ZrOs [Pm-3m], r2SCAN structure
functional: PBEsol + Boltzmann transport with a constant relaxation time
remark: the same calculation in r2SCAN missed its lab check on Hall coefficients for a constant mean free path
ordinary RH (295 K, B → 0): 4.65 ×10⁻¹⁰ m³/C

Ca5Cu2Cd [I4/mcm], r2SCAN structure
functional: HSE06 + Boltzmann transport with a constant mean free path
remark: the same calculation in r2SCAN missed its lab check; a component's sign depends on the scattering that is assumed
weak-field ordinary Hall coefficient at 295 K with the magnetic field along the a axis: -0.710 ×10⁻¹⁰ m³/C
RH (ordinary, B → 0, B ∥ c, T = 295 K, negative if electron-like): 0.300 ×10⁻¹⁰ m³/C
low-field ordinary Hall constant at 295 K, averaged over field directions (positive if hole-like): -0.373 ×10⁻¹⁰ m³/C

NiRhAs [P4/nmm, No. 129], at the r2SCAN equilibrium geometry
functional: r²SCAN + Boltzmann transport with a constant relaxation time
remark: this method missed its lab check on Hall coefficients for a constant mean free path
weak-field ordinary Hall coefficient at 295 K with the magnetic field along the a axis: -3.83 ×10⁻¹⁰ m³/C
RH (ordinary, B → 0, B ∥ c, T = 295 K, negative if electron-like): 2.28 ×10⁻¹⁰ m³/C
low-field ordinary Hall constant at 295 K, averaged over field directions (positive if hole-like): -1.80 ×10⁻¹⁰ m³/C

NiPdAs [P-62m, No. 189], at the r2SCAN equilibrium geometry
functional: PBEsol + Boltzmann transport with a constant relaxation time
remark: the same calculation in r2SCAN missed its lab check on Hall coefficients for a constant mean free path
weak-field ordinary Hall coefficient at 295 K with the magnetic field along the a axis: 1.99 ×10⁻¹⁰ m³/C
RH (ordinary, B → 0, B ∥ c, T = 295 K, negative if electron-like): -0.615 ×10⁻¹⁰ m³/C
low-field ordinary Hall constant at 295 K, averaged over field directions (positive if hole-like): 1.12 ×10⁻¹⁰ m³/C

YNiIn [P-62m], r2SCAN structure
functional: PBEsol + Boltzmann transport with a constant relaxation time
remark: the same calculation in r2SCAN missed its lab check on Hall coefficients for a constant mean free path; so anisotropic that a polycrystal's value can lie far from the mean
weak-field ordinary Hall coefficient at 295 K with the magnetic field along the a axis: 1.79 ×10⁻¹⁰ m³/C
RH (ordinary, B → 0, B ∥ c, T = 295 K, negative if electron-like): 11.5 ×10⁻¹⁰ m³/C
low-field ordinary Hall constant at 295 K, averaged over field directions (positive if hole-like): 5.01 ×10⁻¹⁰ m³/C

ScCuSi [Pnma], r2SCAN structure, axes b < a < c
functional: PBEsol + Boltzmann transport with a constant mean free path
remark: the same calculation in r2SCAN missed its lab check
weak-field ordinary Hall coefficient at 295 K with the magnetic field along the a axis: 3.89 ×10⁻¹⁰ m³/C
ordinary Hall coefficient R0 at 295 K in a weak field parallel to b (negative for electron-like carriers): -1.75 ×10⁻¹⁰ m³/C
RH (ordinary, B → 0, B ∥ c, T = 295 K, negative if electron-like): 12.0 ×10⁻¹⁰ m³/C
low-field ordinary Hall constant at 295 K, averaged over field directions (positive if hole-like): 4.70 ×10⁻¹⁰ m³/C

HfAu3 [Pmmn, No. 59], structure optimized with r2SCAN, axes chosen so that b > c > a
functional: HSE06 + Boltzmann transport with a constant relaxation time
remark: the same calculation in r2SCAN missed its lab check on Hall coefficients for a constant mean free path; a component's sign depends on the scattering that is assumed; so anisotropic that a polycrystal's value can lie far from the mean
weak-field ordinary Hall coefficient at 295 K with the magnetic field along the a axis: -3.72 ×10⁻¹⁰ m³/C
ordinary Hall coefficient R0 at 295 K in a weak field parallel to b (negative for electron-like carriers): -0.759 ×10⁻¹⁰ m³/C
RH (ordinary, B → 0, B ∥ c, T = 295 K, negative if electron-like): -1.05 ×10⁻¹⁰ m³/C
low-field ordinary Hall constant at 295 K, averaged over field directions (positive if hole-like): -1.84 ×10⁻¹⁰ m³/C

YRhGe [Pnma, No. 62], r2SCAN-relaxed structure, b < a < c
functional: LAK + Boltzmann transport with a constant mean free path
remark: the same calculation in r2SCAN missed its lab check
weak-field ordinary Hall coefficient at 295 K with the magnetic field along the a axis: 3.08 ×10⁻¹⁰ m³/C
ordinary Hall coefficient R0 at 295 K in a weak field parallel to b (negative for electron-like carriers): 2.46 ×10⁻¹⁰ m³/C
RH (ordinary, B → 0, B ∥ c, T = 295 K, negative if electron-like): -4.50 ×10⁻¹⁰ m³/C
low-field ordinary Hall constant at 295 K, averaged over field directions (positive if hole-like): 0.347 ×10⁻¹⁰ m³/C